{"formula": "amorphous oxide of In and Zn in the atomic ratio 1:1", "case": "O atom (bonded to 1 In and 2 Zn; 2.82 Å from the defect) at an O vacancy holding one H (charge -1; as H on metal; the missing O was bonded to 2 In and 1 Zn; nearest metals In at 1.9 Å, Zn at 2.1 Å, In at 2.2 Å, In at 3.2 Å and Zn at 3.6 Å)", "xc": "DFT-r2SCAN", "remark": "not checked against measurements; a learned potential made the glass; the structure isn't a minimum in HSE06; it may ionize in a larger cell; metals trap two of the electrons, and in HSE06 such forms are almost never as stable as charge +1; without the cell's charged background, about 0.2 eV higher per unit of positive charge; with the core hole its sign may differ", "initial-state contribution to the O 1s binding energy shift from the average over O atoms in the defect-free film [eV]": -0.23, "O 1s binding energy shift without final-state effects, relative to the same atom in the absence of the defect [eV]": 0.13}
{"formula": "amorphous oxide with a metal composition of In:Ga:Zn = 3:1:2", "case": "Zn atom (bonded to 5 O; 3.50 Å from the defect) at an O vacancy holding one H (charge +1; as H on metal; the missing O was bonded to 2 In and 1 Ga; nearest metals In at 2.0 Å, In at 2.4 Å, Ga at 2.4 Å, Ga at 3.2 Å and Zn at 3.5 Å)", "xc": "HSE06 on r2SCAN geometries", "remark": "such values missed their lab check; a learned potential made the glass", "C_Q (e²qQ/h) of ⁶⁷Zn [MHz]": 21.4}
{"formula": "adsorbed palladium cluster of 4 atoms on graphene", "case": "lowest heaped or upright form", "xc": "r2SCAN+rVV10", "r_min(Pd-Pd) within the cluster [Å]": 2.56, "d_min(C_surf) [Å]": 2.29, "net Bader charge of the cluster [e]": 0.25, "net spin magnetisation of the cluster by Hirshfeld partitioning [μB]": 1.8, "cluster–support adhesion energy, E_adh (gas-phase cluster fixed in the adsorbed geometry as reference, positive for binding) [eV]": 1.72}
{"formula": "CH₃ adsorbate on the silicon-terminated (111) face of TiSi₂ in the C54 structure", "xc": "RPBE//rev-vdW-DF2", "remark": "the same calculation in rev-vdW-DF2 missed its lab check", "adsorbate binding energy (negative = attractive) [eV]": -1.72, "formation energy referenced to gas-phase CH₄ and H₂ [eV]": 0.65}
{"formula": "H-terminated Si(001)-(2×1) with one subsurface C atom directly below the reaction site", "case": "reaction H(g) + H* → H2(g) (abstraction by a radical) at a surface Si atom, 2.36 nm² cell", "xc": "RPBE//r2SCAN+rVV10", "remark": "not checked against measurements", "binding energy before reaction (negative if bound) [eV]": 0.09, "energy change on going from the separated reactants to the separated products [eV]": -1.16, "energy of the adsorbed products relative to the separated reactants, before desorption [eV]": -1.14, "E_des of the gaseous product [eV]": -0.02}
{"formula": "a-SiO₂ with a surface OH coverage of 4.1 per nm²", "case": "tetrakis(dimethylamido)hafnium adsorbed on a full inhibitor layer of tris(dimethylamino)(methyl)silane (bound by SiMe(NMe2)3 + H* → SiC5H15N2* + C2H7N; 1.4 per nm²), less one molecule per cell,, 1.45 nm² cell", "xc": "HSE06-D3(BJ)//r2SCAN+rVV10", "remark": "not checked against measurements; one patch of a glass that a learned potential made; the slab has a lower form", "adsorption energy for molecular (undissociated) adsorption, negative if favorable [eV]": -1.33}
{"formula": "sinoite (Si₂N₂O)", "case": "(O_N + V_Si) complex, in its lowest form at each charge", "xc": "DFT-HSE06", "remark": "it may have changed its form; not checked against measurements", "strain-induced shift in formation energy under +2% in-plane biaxial strain on (001), q = -1, EF = E_VBM [meV]": -115}
{"formula": "elementary step CHNH₂* + * → CNH₂* + H* on NiSi₂(111) with Si termination", "xc": "RPBE//rev-vdW-DF2", "remark": "not checked against measurements", "energy change of the surface reaction, each species adsorbed on its own [eV]": 0.71}
{"formula": "a-InGaZnO₄ model prepared by cooling at 270 K/ps", "case": "O atom (neighbours Ga at 1.83 Å (which has 4 O), In at 2.10 Å (5 O), In at 2.30 Å (5 O)), defect-free, quenched sample 3", "xc": "LAK ΔSCF on r2SCAN geometries", "remark": "not checked against measurements; a learned potential made the glass", "O 1s XPS binding energy shift vs. the mean over O atoms in the defect-free film [eV]": -0.16}
{"formula": "unfunctionalized GaN(101̄0)", "case": "ordered monolayer of the thiol C18H38S (R-SH → RS* + H*, R = octadecyl, H* on a surface anion), 4.06 molecules per nm², 2 per cell", "xc": "rev-vdW-DF2", "gauche defect count of the molecular tails [per cell]": 0, "mean number of adsorbate–substrate bonds [per molecule]": 1.5, "bond length ⟨r(S_mol–Ga_surf)⟩ [Å]": 2.42}
{"formula": "dissociation of gas-phase ClF₃⁺ into ClF₂⁺ and F", "xc": "ωB97M-V//ωB97X-D3(BJ)", "remark": "not checked against measurements", "energy change on dissociation at 0 K [eV]": 0.33}
{"formula": "loss of one H atom from adsorbed CH₃CHCHC to the Mo(110) surface, leaving CH₂CHCHC* and H*", "xc": "rev-vdW-DF2", "C-H separation at the saddle point for the dissociating bond [Å]": 1.53, "magnitude of the TS imaginary frequency with the slab atoms held fixed [cm-1]": 1049, "net atomic Bader charges summed over the adsorbate in the transition state [e]": -1.43, "E_ZPE(TS) − E_ZPE(IS) [eV]": -0.14}
{"formula": "CHCHCHCHC* + O* → CCHCHCHC* + OH* on Ru(0001)", "xc": "harmonic transition-state theory on rev-vdW-DF2", "remark": "this method missed its lab check on barriers", "200 °C forward rate constant per site at unit coverages, log10(k/s⁻¹)": -0.6, "300 °C forward rate constant per site at unit coverages, log10(k/s⁻¹)": 1.9, "400 °C forward rate constant per site at unit coverages, log10(k/s⁻¹)": 3.6, "log₁₀(k_−1/s⁻¹), reverse step, per site with θ = 1 for each reacting adsorbate, T = 300 °C": 4.2}
{"formula": "In/Gd co-substituted wurtzite AlN with cation-site fractions of 16.7% In and 16.7% Gd", "case": "stress-free, one quasi-random Al32In8Gd8N48 cell", "xc": "r2SCAN+rVV10", "remark": "not checked against measurements", "a-axis lattice parameter [Å]": 3.294, "unit-cell parameter c [Å]": 5.232}
{"formula": "La4C5Cl2", "sg": "C2/m", "case": "r2SCAN structure, axes b < c < a", "xc": "LAK", "resistivity times electron mean free path (same λ for all states, from the directional mean of the conductivity) [×10⁻¹⁶ Ω m²]": 28.6}
{"formula": "electron-impact ion-pair formation from gas-phase Cu(OH)₂ yielding Cu(OH)⁺ and OH⁻", "xc": "CCSD(T)//ωB97X-D3(BJ)", "remark": "not checked against measurements", "0 K thermochemical limit for the reaction [eV]": 10.53}
{"formula": "one Ru atom on suspended single-layer 1H-WSe₂ with a vacancy cluster of one W plus three nearest-neighbour Se atoms, cut from the top face", "case": "where it lands from above, in a periodic sheet of 77 atoms", "xc": "HSE06+rVV10 on r2SCAN+rVV10 geometries", "HOMO level, with the atom-side vacuum level as zero [eV]": -5.46, "LUMO level, with the atom-side vacuum level as zero [eV]": -4.61}
{"formula": "isolated neutral Be–Br diatomic system", "case": "lowest electronic state found, spin-unrestricted", "xc": "scalar-relativistic r2SCAN", "Nα − Nβ at R = 0.8 Å": 1, "Nα − Nβ at R = 0.9 Å": 1, "Nα − Nβ at R = 1 Å": 1, "Nα − Nβ at R = 1.1 Å": 1, "Nα − Nβ at R = 1.2 Å": 1, "Nα − Nβ at R = 1.3 Å": 1}
{"formula": "amorphous oxide of In and Zn in the atomic ratio 1:3", "case": "Zn atom (bonded to 4 O at 1.93 to 2.02 Å) (the higher in coupling of 2 such), defect-free, quenched sample 1", "xc": "DFT-r2SCAN", "remark": "such values missed their lab check; a learned potential made the glass", "C_Q (e²qQ/h) of ⁶⁷Zn [MHz]": 17.0, "asymmetry ηQ of the quadrupole coupling tensor": 0.79}
{"formula": "clean W(110)", "case": "reaction Mo(NtBu)2(NMe2)2 → Mo(NtBu)2(NMe2)* + NMe2* (Mo(NtBu)2(NMe2)2 = bis(tert-butylimido)bis(dimethylamido)molybdenum) at a full inhibitor layer of butylphosphonic acid (bound by BuPO3H2 → PC4H10O3* + ½ H2; 5.4 per nm²), 1.48 nm² cell, gas at 10 Pa", "xc": "transition-state theory on r2SCAN+rVV10", "remark": "not checked against measurements; a surface atom is drawn up, over an unknown barrier; from a constrained structure, not a true saddle; its electronic state is in doubt; with estimated vibrations", "log10 of the frequency factor for reaction of the adsorbed molecule in s⁻¹ at 250 °C": 9.3, "log10(k/s⁻¹) from the adsorbed state at 250 °C": -100.9}
{"formula": "the gas-phase dissociative electron attachment e⁻ + InH2Br → InH2⁻ + Br", "xc": "B2GP-PLYP-D3(BJ)//ωB97X-D3(BJ)", "remark": "not checked against measurements", "0 K thermochemical limit for the reaction [eV]": 2.36}
{"formula": "Ta", "sg": "Im3̄m", "case": "Y_Ta", "xc": "LAK + defect scattering theory", "residual resistivity increase per at.% of defects, dilute limit [μΩ cm per at.%]": 5.11}
{"formula": "wurtzite-structure GaN with 33.3% of its cation sites occupied by Y", "case": "(0001) film at +2% biaxial strain, one quasi-random Ga32Y16N48 cell", "xc": "DFT-PBEsol", "remark": "the same calculation in HSE06 missed its lab check", "theoretical band gap (counting any defect levels) [eV]": 1.64}
{"formula": "clean Cu(111)", "case": "reaction Ru(tmm)(CO)3 → Ru(tmm)(CO)2* + CO* (Ru(tmm)(CO)3 = tricarbonyl(trimethylenemethane)ruthenium) at a full inhibitor layer of methanesulfonic acid (bound by MeSO3H → CH3SO3* + ½ H2; 5.4 per nm²), less one molecule per cell,, 1.48 nm² cell", "xc": "rev-vdW-DF2//r2SCAN+rVV10", "remark": "not checked against measurements; from a constrained structure, not a true saddle; the inhibitors move aside, over an unknown barrier; the reference layer relaxed to a lower form", "transition-state energy relative to the separated reactants [eV]": 1.83, "Ea from the adsorbed state [eV]": 2.27, "shift of the transition-state energy by the inhibitor, inhibited less uninhibited surface, each at its best site [eV]": 1.90}
{"formula": "aqueous cleavage of the Si-C bond of Si(OH)3-CH2SiH3 (a cluster model of SiC or SiCO) by HF with H3O⁺", "case": "3 further explicit waters, etchant at 1 mol/L, its parts already together, dissociative path", "xc": "ωB97M-V/SMD//B3LYP-D4", "remark": "this method missed its lab check; no saddle was found, so a constrained structure stands in for it", "Gibbs energy of the second transition state relative to the separated reactants (Si-C breaks, 25 °C) [kJ/mol]": 140.4}
{"formula": "dimerized Si(100)-(2×1) with one terminal Si-H bond per dimer atom", "case": "etch step (*Si)2(*SiH)SiBr + HF(g) → (*Si)2SiBrF + *SiH2 (HF breaking the Si-Si dimer bond), 1.18 nm² cell", "xc": "HSE06-D3(BJ)//r2SCAN+rVV10 with a ωB97M-V cluster correction", "remark": "r2SCAN+rVV10 missed its lab check on barriers", "energy barrier from the adsorbed reactants to the transition state [eV]": 1.86, "transition-state energy relative to the separated reactants [eV]": 1.58, "activation energy of the reverse reaction [eV]": 2.87}
{"formula": "amorphous Sc2O3", "case": "reaction Sc-O + H2O → Sc-OH + H-O of one molecule with one Sc-O bond, at one 2.14 Å bond picked as typical, with the attacked Sc bonded to 6 O, and the leaving O to 4 Sc at angles of 97°, 98° and 118° to the bond", "xc": "r2SCAN on r2SCAN+rVV10 geometries", "remark": "barely checked against measurements; a learned potential made the glass; other bonds change too; probably about 0.2 eV too low, to judge by coupled cluster on molecules; the search is unsure in glasses with a metal; the attacked bond doesn't fully break", "TS energy (relative to the isolated molecule and bare glass) [eV]": 1.85, "transition-state energy above the molecule's lowest state beside the bond [eV]": 0.19}
{"formula": "hydroxylated α-Al₂O₃(0001) (15.3 bridging OH/nm²)", "case": "band of the bend of OH bonded to two Al (the 2nd highest in wavenumber of 3 such; one mode per cell) at the reacting site before the step O-H* + MoOCl4 → O-MoOCl3* + HCl, 1.4 nm² cell", "xc": "rev-vdW-DF2", "remark": "such values missed their lab check in r2SCAN+rVV10; less sure, as it couples to atoms that were held", "ω_harm [cm-1]": 790}
{"formula": "freestanding Hf₀.₅Zr₀.₅O₂ membrane with (101) faces and 6 cation layers, derived from the tetragonal P42/nmc polymorph", "case": "indexed on a 3.6 × 3.6 × 5.2 Å cell, Hf and Zr in alternate planes, 1×2 cell, bare", "xc": "r2SCAN+rVV10", "remark": "not checked against measurements; the k-mesh can miss a band edge", "IP (surface with the higher vacuum level) [eV]": 7.29, "ionization potential (IP) at the face with the lower vacuum level [eV]": 7.26, "χ (face with higher E_vac) [eV]": 2.72, "electron affinity χ at the face with the lower vacuum level [eV]": 2.68, "theoretical band gap (counting any surface states) [eV]": 4.57}
{"formula": "BPSG oxide with atomic ratios B/Si = 3/14 and P/Si = 2/14 (simulation cell Si₂₈B₆P₄O₇₅)", "case": "one NH3 molecule, at one cell's bottleneck, in a ring of 8 Si, 3 B, 1 P and 12 O atoms, centred 2.08 Å from the nearest atom of the undisturbed glass, closest contact H to O 1.91 Å, at the transition state", "xc": "r2SCAN+rVV10", "remark": "the glass is a bond-switching model; a lower path may be missing", "total Bader charge of the molecule [e]": 0.04, "maximum bond length in the molecule [Å]": 1.024, "maximum host-atom displacement [Å]": 0.64, "strain energy of the glass network [eV]": 1.23}
{"formula": "P21/c monoclinic phase of Hf₀.₂₅Zr₀.₇₅O₂ with Ge dopants occupying 6.25% of cation sites", "case": "stress-free, one quasi-random Zr23Hf7Ge2O64 cell", "xc": "r2SCAN+rVV10", "remark": "not checked against measurements", "shortest pseudocubic lattice parameter [Å]": 5.116, "intermediate pseudocubic lattice parameter [Å]": 5.143, "longest edge of the pseudocubic cell [Å]": 5.340}
{"formula": "isolated neutral V–La diatomic system", "case": "lowest electronic state found, relative to the separate atoms", "xc": "scalar-relativistic MP2", "remark": "not checked against measurements; far from CCSD(T), as second order isn't enough", "interaction energy at a separation of 1.4 Å [eV]": 21.71, "interaction energy at a separation of 1.5 Å [eV]": 11.50, "interaction energy at a separation of 1.6 Å [eV]": 4.803}